PBEsol predicts that RuCu in Pm-3m has an E_form of 0.46 eV atom⁻¹.

PBEsol gives Ga2 In2 P3 Sb1 in Pm an E_form of -0.20 eV atom⁻¹.

When ZnO (zincite, P63mc) is measured, the formation enthalpy is -348.3 kJ/mol (298 K). vdW-DF2 gives B3 zinc(II) oxide an E_form of -1.74 eV atom⁻¹.

SCAN gives Ta4VC5 in R-3m (remark: doubtful: it includes the strain energy of another functional's geometry) an E_form of -0.59 eV atom⁻¹.

PBE+D3(BJ) predicts that S1 Te1 W1 in P-3m1 (15% unlike-species pairs, P-3m1 ordering) has an E_form of -0.43 eV atom⁻¹.

PBE+rVV10L gives C1 O6 Sn2 in C2 (remark: doubtful: it includes the strain energy of another functional's geometry) an E_form of -1.29 eV atom⁻¹.

PBEsol gives In1 W3 in Fm-3m an E_form of 0.57 eV atom⁻¹.

r2SCAN gives C1 P2 Ta3 in Amm2 an E_form of -0.31 eV atom⁻¹.